Simulation summary

Formula  Symmetry  Method  Result
Al2Zn5Mg2O14H14Br4Cl2F4  P-1  r2SCAN+rVV10  mass density 3.24 g cm⁻³; atomisation energy per atom 3.92 eV/atom
Be3CoSe4  I-42m  r²SCAN  mass density 4.56 g cm⁻³; decomposition energy (negative if stable) 26 meV/atom; atomisation energy per atom 4.03 eV/atom